First-principles data

DFT (r2SCAN) gives an O atom (bonded to 2 In and 1 Ga; 2.86 Å from the defect) at an O vacancy holding two H (charge 0; as two H on metals; the missing O was bonded to 2 Ga and 1 Zn; nearest metals Ga at 1.9 Å, Zn at 2.1 Å, Ga at 2.2 Å, In at 3.4 Å and Ga at 3.7 Å) in underdense amorphous InGaZnO₄ of density 5.24 g/cm³ (remark: not checked against measurements; a learned potential made the glass; with the core hole its sign may differ) an initial-state O 1s binding-energy shift (relative to its element's mean in the defect-free film) of 0.14 eV and an initial-state O 1s binding-energy shift (relative to the same atom without the defect) of 0.11 eV.
DFT (r2SCAN) predicts that an O atom (bonded to 2 In, 1 Ga and 1 Zn at 1.91 to 2.24 Å) in amorphous mixed oxide of indium, gallium and zinc in the atomic proportions 2:1:1 (quenched structure 1, no defects) (remark: such values missed their lab check; a learned potential made the glass) has a quadrupole coupling C_Q of ¹⁷O of 1.68 MHz and a field-gradient asymmetry η of 0.86.